{"compound": "the gas-phase oxidative addition Ir(MeCp) + H2O → IrH(MeCp)(OH)", "method": "CCSD(T)//ωB97X-D3(BJ)", "remark": "the same calculation in ωB97M-V missed its lab check on activation energies; strong spin-orbit coupling is left out; its basis overbinds saddles with such heavy atoms, so the barrier is probably too low", "H(TS) − H(separated reactants) at 298 K on the singlet (S = 0) surface [kJ mol⁻¹]": -72.4}
{"compound": "the gas-phase reaction SiHMe(OEt)2 + HF → SiMeF(OEt)2 + H2", "method": "r2SCAN-D4//PBE0-D3(BJ)", "remark": "not checked against measurements; the barrier from the reactants' complex may be much higher", "single-step enthalpy of the transition state relative to separated reactants at 298 K [kJ mol⁻¹]": 75.6}
{"compound": "the gas-phase reaction SnH3(SiMe3) → SnH2 + SiHMe3", "method": "ωB97M(2)//PBE0-D3(BJ)", "remark": "not checked against measurements", "ΔH^‡(298 K), single step [kJ mol⁻¹]": 126.6}
{"compound": "abstraction WO2Cl2(g) + H(g) → WO2Cl(g) + HCl(g)", "method": "r2SCAN-D4//ωB97X-D3(BJ)", "remark": "the same calculation in ωB97M-V missed its lab check on activation energies; the saddle lies below the separated products; strong spin-orbit coupling is left out", "298 K activation enthalpy for the doublet channel measured from the separated-reactant asymptote [kJ mol⁻¹]": 10.1}